DFT results

compound; space group; functional; calculated widest gap near the Fermi level [eV]; calculated gap between filled and empty levels [eV]; measured
Ga2Si2O7; C2/m; DFT (PBEsol); 3.663; 3.663; -
coesite (SiO2); C2/c; DD-r2SCANH; 10.07; 10.07; SiO2 (phase not stated): band gap 9.0 eV (indirect)